r2SCAN+U run on LiCaWF8 (space group I-4) finished: shortest Li–F distance = 1.88 angstrom, shortest W–F distance = 1.97 angstrom, shortest Ca–F distance = 2.32 angstrom
r²SCAN run on Ca1 Mo1 N2 O1 (space group P1) finished: shortest Mo–N distance = 1.73 angstrom, shortest Mo–O distance = 1.89 angstrom, shortest Ca–O distance = 2.30 angstrom
r²SCAN run on Mn1 Ni5 Pt6 (space group Cmmm) finished: shortest Ni–Pt distance = 2.60 angstrom, shortest Mn–Pt distance = 2.66 angstrom
r2SCAN+rVV10 run on Cl8 Cu1 Mg3 (space group C2/m) finished: shortest Cu–Cl distance = 2.33 angstrom, shortest Mg–Cl distance = 2.44 angstrom
r²SCAN run on Ir5 Sb5 Ta4 (space group I-4) finished: shortest Ta–Ir distance = 2.58 angstrom, shortest Ir–Sb distance = 2.62 angstrom
r²SCAN run on La2 Ni9 Zn1 (space group Cmmm) finished: nearest-neighbour Ni–Ni distance = 2.43 angstrom, shortest Ni–Zn distance = 2.49 angstrom, shortest La–Ni distance = 2.83 angstrom
r2SCAN+rVV10 run on C3H3Br2Cu2N3 (space group P6_3mc) finished: shortest C–H distance = 1.08 angstrom, shortest C–N distance = 1.33 angstrom, shortest Cu–N distance = 1.96 angstrom, shortest Cu–Br distance = 2.39 angstrom
r²SCAN run on Ag1 In1 Rh1 Sc1 (space group F-43m) finished: shortest Rh–In distance = 2.84 angstrom, shortest Sc–Ag distance = 2.84 angstrom
r2SCAN+U run on F4 Li1 Mn1 (space group I4_1md) finished: shortest Mn–F distance = 1.84 angstrom, shortest Li–F distance = 1.99 angstrom
r²SCAN run on Ga1 Ni2 Ti1 (space group P6_3/mmc) finished: nearest-neighbour Ni–Ni distance = 2.34 angstrom, shortest Ni–Ga distance = 2.42 angstrom, shortest Ni–Ti distance = 2.44 angstrom
r²SCAN run on As4 Ca2 Ce1 Hf1 (space group P2/m) finished: shortest Hf–As distance = 2.75 angstrom, shortest Ce–As distance = 2.88 angstrom, shortest Ca–As distance = 2.94 angstrom
r2SCAN+rVV10 run on Ga1 I5 Y4 (space group C2/m) finished: shortest Y–Ga distance = 2.74 angstrom, shortest Y–I distance = 3.09 angstrom